Computed values

With r2SCAN meta-GGA, we obtain for Pd2Li2Se in Pn-3m a formation energy of -0.52 eV per atom.

With r2SCAN meta-GGA, we obtain for ordered Sn1.5Ge1.5N4 in R-3m a formation energy of 0.07 eV per atom.

Calculations on Ni2Th7O12 in P-3m1 with r2SCAN meta-GGA yield a formation energy of -3.59 eV per atom.

Calculations on PbCu2Ni4Mo in I-4m2 with r2SCAN meta-GGA yield a formation energy of 0.05 eV per atom.

With HSE06 hybrid DFT, we obtain for ordered Zn2Ga0.5Al2.5S6 in P1 a formation energy of -1.06 eV per atom.

Calculations on CuK2SbSe4 in I-4 with HSE06 hybrid DFT yield a formation energy of -0.73 eV per atom.

Calculations on Ga2InS3 in C2/c with r2SCAN+rVV10 yield a formation energy of -0.74 eV per atom.

With r2SCAN+rVV10, we obtain for TiZrHf2CsN5 in R3m a formation energy of -1.69 eV per atom.

Calculations on ThBe4N4 in I41/amd with r2SCAN meta-GGA yield a formation energy of -1.32 eV per atom.

Calculations on perovskite BiSrO3 with GGA-PBEsol yield a formation energy of -1.91 eV per atom.

Calculations on scheelite-type holmium(III) arsenate with r2SCAN+rVV10 yield a formation energy of -2.72 eV per atom.

With rev-vdW-DF2, we obtain for Y2C3I in C2/m a formation energy of -0.62 eV per atom.

With r2SCAN+rVV10, we obtain for MgPbI4 in P2/m a formation energy of -0.96 eV per atom.

With r2SCAN meta-GGA, we obtain for Al2Co2La in P4/nmm a formation energy of -0.35 eV per atom.

Calculations on Pd33Se4 in P4/mmm with r2SCAN+rVV10 yield a formation energy of -0.06 eV per atom.

Calculations on Re2MgN4 in Cmm2 with r2SCAN meta-GGA yield a formation energy of -0.53 eV per atom.